Calculated properties

We ran r²SCAN on Zr_Si–K_i in quartz (SiO2) in P3221 (global-minimum configuration found for each charge state) (remark: depends on the cell's size; not checked against measurements) and found that its lowest principal elastic dipole moment at charge +1 and EF = Ev (positive sign: defect expands the lattice) is 4.2 eV, its intermediate principal component of the defect elastic dipole in charge state +1, Fermi energy at the valence-band maximum, positive for a defect that expands the host is 11.1 eV and its maximum eigenvalue of the elastic dipole tensor Pij for q = +1 and EF = E_VBM (positive = expansive) is 19.7 eV. When the gas-phase dissociative ionization e⁻ + SiCl(NMe2)3 → SiCl(NMe2)2 + NMe2⁺ (rearranged) + 2 e⁻ is calculated with PBE0-D3(BJ)//ωB97X-D3(BJ) (remark: not checked against measurements), the thermochemical threshold at 0 K is 9.87 eV. We ran r2SCAN molecular dynamics on the recoil ejection of MoH from the surface of molybdenum (110) (clean starting surface, added hydrogen coverage 4.8 nm⁻²) (collective kick of the MoH unit (shared ligands in) along the surface normal, outward, 10 Mo–Mo, 1 Mo–H and 2 H–Mo bonds to the surface, Mo at −1.10 Å relative to the highest atom, 0.84 nm² cell, 0 K, one 7.958 eV trajectory) and found that its ΔPE at 150.39 fs is 7.02 eV and its ΔPE at 198.79 fs is 7.24 eV. When B on Be's site in wurtzite BeO in P63mc (charge -1, Cs symmetry, atom: the defect's B, with 3 O and 2 Be as neighbours) is calculated with HSE06 at r2SCAN's lattice, the Einstein frequency along the stiffest axis (all other atoms fixed) is 891 cm⁻¹. We ran ωB97X-D3(BJ) on the pre-reactive complex for the protonolysis reaction BCl3 + (CH3)3CNH2 → BCl2NHC(CH3)3 + HCl in the gas phase (singlet state) and found that its B–Cl distance (bond broken in the reaction) is 1.85 Å, its Mayer bond order of the B–Cl bond broken in the reaction is 1.15, its H–N distance (bond broken in the reaction) is 1.02 Å, its Mayer bond order of the H–N bond broken in the reaction is 0.92, its B–N separation for the bond created by the reaction is 1.63 Å and its B-N Mayer bond order (bond formed by the reaction) is 0.82. When Ge diffusion via vacancies in iridium oxide (IrO2) in P42/mnm (on the Ir sublattice, in a pair with one Ir vacancy) is calculated with optB86b-vdW on r2SCAN geometries (remark: not checked against measurements), the solute–vacancy binding enthalpy at 0 K (positive when the pair is bound) is 0.00 eV. When the point defect W_In in indium gallium zinc oxide (InGaZnO4) in P2/m (Ga and Zn ordered in rows, charge +1, spin 1, on the In site with 6 O at a mean 2.19 Å, about C2h symmetry) is calculated with PBEsol on HSE06 geometries (remark: sensitive to the k-mesh), the combined contribution of all gallium atoms to the net spin magnetisation is 0.02 electrons, the combined contribution of all indium atoms to the net spin magnetisation is 0.12 electrons, the combined contribution of all oxygen atoms to the net spin magnetisation is 0.50 electrons, the combined contribution of all tungsten atoms to the net spin magnetisation is 1.33 electrons and the combined contribution of all zinc atoms to the net spin magnetisation is 0.02 electrons. We ran r²SCAN on Si at the Rh(111)/TiN(001) coincidence interface (substitutional at the most loosely packed Rh site, 1.00 nm² per solute, 16:11 supercell matching, rotation 4.3°, in-plane strain in TiN of 2.4% and -0.8%) (remark: not checked against measurements; an idealized interface, with no sites tried inside the TiN) and found that its E_seg relative to a substitutional site in bulk Rh (negative if bound) is 0.00 eV. When the aqueous equilibrium [Cu(C10H12N2O8)]²⁻ + H2O ⇌ [Cu(C10H12N2O8)(OH)]³⁻ + H⁺ (ligand, in any protonation state: ethylenediaminetetraacetate) is calculated with PBE0-D3(BJ)/SMD//B3LYP-D4 with no outer waters and a literature proton hydration energy (remark: the same calculation in ωB97M-V/SMD missed its lab check; the method's mean absolute error on like measurements is 4.1 log units), the −log Ka at 25 °C is 20.4. When the gas-phase reaction of SiH3N(CH3)2 with CH3SH giving SiH2(N(CH3)2)(SCH3) and H2 is calculated with PBE0-D3(BJ)//ωB97X-D3(BJ) (remark: the same calculation in ωB97M-V missed its lab check on activation energies), the Δ‡H at 298 K (singlet PES, referenced to separated reactants) is 134.3 kJ mol⁻¹. We ran CCSD(T)//ωB97X-D3(BJ) on the gas-phase dissociation Al(EtCp)Me → AlMe + EtCp (remark: not checked against measurements) and found that its ΔE_diss(0 K) is 1.93 eV. When the etch step CCl4(g) → CCl3 (on 2 Ni) + Cl (on 1 Ni), where the CCl3 is held only through its Cl, with no bond from its C to the surface (CCl4 breaking its C-Cl bond) on bare NiO(100) (1.38 nm² cell) is calculated with r2SCAN+rVV10 (remark: no Hubbard U), the interatomic Cl-C distance in the activated complex (bond cleaved by the reaction) is 2.60 Å and the lower bound on the imaginary frequency of the transition state is 100 cm⁻¹. We ran harmonic transition-state theory on optB88-vdW//rev-vdW-DF2 on PF* → F* + P* on Pt(111) (remark: the same calculation in rev-vdW-DF2 missed its lab check on barriers) and found that its log10 k_fwd (s⁻¹) at 200 °C is -0.1, its log10 k_fwd (s⁻¹) at 300 °C is 2.2, its log10 k_fwd (s⁻¹) at 400 °C is 3.8 and its common logarithm of the rate constant of the back reaction in s⁻¹ per site, at 300 °C and unit coverages is 11.3. When FeMn2(CO)14(s) (C2/m phase, molecular solid, 2 formula units in each primitive cell) is calculated with rev-vdW-DF2, the shortest intermolecular Mn···O distance is 3.81 Å. We ran HSE06 on Al-doped ferroelectric ZrO2 (Pca21, 6.25% cation substitution, 1.56% of O sites vacant for charge compensation) with dopants filling adjacent (001) cation planes one after another (Zr30Al2O63 supercell, zero stress) (remark: not checked against measurements) and found that its Hill average of the bulk modulus, KH is 185 GPa and its arithmetic mean of the Voigt and Reuss shear moduli is 92 GPa. We ran transition-state theory with Eckart tunneling on ωB97M-V//ωB97X-D3(BJ) on the gas-phase protolysis Ir(acac)(cod) + (CH3)2NNH2 → Ir(CH3N(CH3)NH)(cod) + Hacac (Hacac: acetylacetone (enol), acac: acetylacetonate, cod: 1,5-cyclooctadiene) (remark: this method missed its lab check on rates) and found that its log₁₀ reaction probability per collision (100 °C, high-pressure limit) is -16.4, its log₁₀ reaction probability per collision (200 °C, high-pressure limit) is -14.4, its log₁₀ reaction probability per collision (300 °C, high-pressure limit) is -13.0 and its log₁₀ reaction probability per collision (400 °C, high-pressure limit) is -12.0. We ran HISS on Y on Ca's site in CaF2 in Fm-3m (net spin 1 μB at charge 0 and 0 μB at charge -1, in a metastable form at charge -1) (remark: one charge is never the lowest (negative U); one charge would lose its carrier to a band; such barriers missed their lab check, and real ones can be far lower) and found that its Eb,n (classical, CC diagram, q = 0 before capture) is 0.37 eV. We ran r²SCAN on an O atom (bonded to 1 In and 2 Ga; 3.86 Å from the defect) at interstitial H (charge -1; as H on metal; nearest metals Ga at 1.5 Å, Ga at 2.7 Å, Ga at 2.9 Å, In at 3.2 Å and Ga at 3.3 Å) in amorphous indium gallium oxide with an atomic In:Ga ratio of 1:5 (remark: such values missed their lab check; a learned potential made the glass; usually not the lowest form at this charge; includes a lasting rearrangement of the glass) and found that its ¹⁷O QCC (C_Q) is 3.92 MHz and its EFG asymmetry parameter η is 0.27. We ran HSE06 on O_N–Ti_Al in 2H-AlN (charge -1, spin 3/2, about C1 symmetry, nucleus: Al with 4 N at 1.81 to 1.90 Å, 3.2 Å from the atom with the most spin) and found that its ²⁷Al nuclear quadrupole coupling constant (NQCC) is -5.18 MHz, its EFG asymmetry parameter η is 0.41, its spin-up minus spin-down electron count in the atom's Voronoi cell is 0.013 electrons, its Ns↑ − Ns↓ in the atom's PAW sphere is 0.004 electrons, its integrated p spin density inside the atomic PAW sphere is 0.005 electrons and its atomic d spin population ρd (PAW sphere) is 0.001 electrons. We ran r²SCAN on Si_N-doped cubic BN (F-43m) at 3.12% N-site occupancy (2.7×10^21 cm^-3) (neutral dopants in a periodic supercell, lattice constants fixed at the undoped r2SCAN values, 3m site symmetry, without SOC) (remark: not checked against measurements; another form is close in energy, and other methods may prefer it) and found that its calculated average energy of the spin-majority Si p gap state, referenced to the valence-band maximum is 1.76 eV, its calculated majority-spin Si p gap-level bottom above the VBM is 1.33 eV, its calculated upper edge of the majority-spin silicon p level in the band gap above the valence-band maximum is 1.93 eV, its electron filling of the majority-spin silicon p level in the bandgap is 100 % and its on-site Si contribution to the majority-channel Si p state in the forbidden gap is 26 %. We ran harmonic transition-state theory on r2SCAN+rVV10//rev-vdW-DF2 on the reaction Al(hfac)* → Al* + hfac* on Al/Cu-terminated η2-CuAl(001) (axes b < c < a) (hfac: hexafluoroacetylacetonate) (remark: the same calculation in rev-vdW-DF2 missed its lab check on barriers; the barrier may be too low, as DFT didn't follow the whole path) and found that its log10 k_fwd (s⁻¹) at 200 °C is -3.9, its log10 k_fwd (s⁻¹) at 300 °C is -0.9, its log10 k_fwd (s⁻¹) at 400 °C is 1.2 and its common logarithm of the rate constant of the back reaction in s⁻¹ per site, at 300 °C and unit coverages is 4.0. We ran transition-state theory with Eckart tunneling on r2SCAN-D4//ωB97X-D3(BJ) on the gas-phase protolysis RuCp2 + HBr → RuCpBr + CpH (remark: the same calculation in ωB97M-V missed its lab check on rates) and found that its log₁₀[k∞(100 °C)/(cm³ molec⁻¹ s⁻¹)] is -29.6, its log₁₀[k∞(200 °C)/(cm³ molec⁻¹ s⁻¹)] is -25.1, its log₁₀[k∞(300 °C)/(cm³ molec⁻¹ s⁻¹)] is -22.8 and its log₁₀[k∞(400 °C)/(cm³ molec⁻¹ s⁻¹)] is -21.3. When one impact of a neutral 50 eV Ar atom on adsorbate-free W(110) (projectile launched 75° from the normal, aimed to miss one top-layer tungsten atom by 1.83 Å and another by 1.43 Å, 0 K substrate, depths taken from the highest host atom, negative above it) is calculated with r2SCAN molecular dynamics (remark: one trajectory, not a mean), the projectile nearest-neighbour distance after 153.4 fs is 4.60 Å. We ran HSE06 ΔSCF on a Si atom (bonded to 3 O at 1.66 to 1.67 Å and 1 Hf at 3.08 Å; 1.4 Å from the defect's centre; 2.6 Å into the amorphous SiO2 from the Si/SiO2 interface at the channel's lower face) at an O vacancy (charge 0; 2.6 Å into the amorphous SiO2 from the SiO2/HfO2 interface nearest the channel's lower face) in a stack of HfO2/SiO2 on Si(001) (remark: atoms' shifts narrowly missed their lab check; one small model of the interface; the frozen core made Si's shifts 12% too large in test molecules; includes this model's interface dipole) and found that its Si 2p XPS chemical shift from the mean binding energy inside the defect-free silicon is 1.39 eV. We ran optB88-vdW on rev-vdW-DF2 geometries on an ordered monolayer of the phosphonic acid C7H9O3P (R-PO(OH)2 → RPO3H* + ½ H2, R = benzyl) on adsorbate-free Ta(110) surface (molecules packed at 5.21 per nm², 2 to a cell) (remark: not checked against measurements) and found that its energy of reaction per attached molecule starting from the unfunctionalised substrate and the gas (negative if downhill) is -3.14 eV. We ran harmonic transition-state theory on RPBE//rev-vdW-DF2 on the reaction Co(iPr-amd)2* → Co(iPr-amd)* + iPr-amd* on Si-terminated CoSi2(111) precovered with 4.0 CH3 per nm² (1.49 nm² cell, iPr-amd: N,N'-diisopropylacetamidinate) (remark: the surface itself rearranges; the program warned about an electronic state; a lower path may have been missed; DFT didn't follow the whole path; may be too fast, as any rise to the separated fragments isn't counted; may be bound too weakly, as this method favours another spin) and found that its log10 γ (reaction probability per gas-phase collision with the surface, no blocking by the layer, 300 °C) is -54.3. When a recoiling B atom in BN in F-43m (bonded to 4 N, 184-atom cell at 0 K, kicked along [-1 -0.72 0.65], 11° from pointing at a bonded neighbour, on a line that passes 0.3 Å from the N atom 1.5 Å ahead, one trajectory after a recoil of 35.7 eV) is calculated with RPBE on r2SCAN geometries (remark: not checked against measurements), the stored defect energy after relaxation is 14.33 eV. When an O atom (bonded to 3 Ga at 1.82 to 2.01 Å) in amorphous Ga-Zn oxide (Ga:Zn = 5:1) (defect-free, quenched sample 3) is calculated with LAK on r2SCAN geometries (remark: such values missed their lab check; a learned potential made the glass), the ¹⁷O QCC (C_Q) is 6.36 MHz. When the aqueous cleavage of the Si-C bond of SiF3-CH=CH2 (a cluster model of a low-k film, as made or after a plasma) by F⁻ (3 further explicit waters, etchant at 1 mol/L, associative path) is calculated with B3LYP-D4/C-PCM (remark: this method missed its lab check), the free-energy increase ΔG at 25 °C between the two states identified by ωB97M-V as setting the barrier is 122.5 kJ mol⁻¹. We ran DD-RSH-CAM on the point defect Pt_i in zincblende BAs and found that its nearest-neighbour Pt–B distance, charge state +1 is 2.01 Å and its nearest-neighbour Pt–B distance, charge state 0 is 2.05 Å. When N on O's site in hexagonal La2O3 in P-3m1 (net spin 1 μB at charge 0 and 0 μB at charge -1) is calculated with HISS (remark: such values missed their lab check), the photon energy of vertical emission on electron capture at charge 0, if radiative is 1.94 eV and the vertical optical transition energy for electron ionization at q = -1 is 3.78 eV. We ran r²SCAN on an O atom (bonded to 3 In and 1 Ga; to 2 In and 1 Ga without the defect; 3.97 Å from the defect) at an O vacancy (charge +2; the missing O was bonded to 3 In and 1 Ga; nearest metals In at 2.4 Å, Ga at 2.5 Å, In at 2.5 Å, In at 2.6 Å and Ga at 3.3 Å) in amorphous In-Ga oxide (In:Ga = 2:1) (remark: such values missed their lab check; a learned potential made the glass; includes a lasting rearrangement of the glass) and found that its ¹⁷O QCC (C_Q) is -1.30 MHz and its EFG asymmetry parameter η is 0.45.